Computed values

Within HSE, S replacing a dangling-bond N atom whose back-bonds go to two Si and one Ga, near an interface of Si3N4 on polar GaN (interface 1 between GaN (Ga face, (0001)) and amorphous Si3N4, 1.4 Å into the Si3N4) (remark: one site in one model; not checked against measurements) is found to have a passivation reaction energy (negative if exothermic) exchanging atoms with orthorhombic S8 and N2 molecules (Fermi level at mid-gap of GaN) of -1.07 eV.